Crystal; Space group; System; Functional; Remark; top zone-centre optical mode [cm-1]
ordered MgSe0.2Te0.8; I-4m2, #119; -2% biaxial strain parallel to (001); r²SCAN; without LO-TO splitting; 306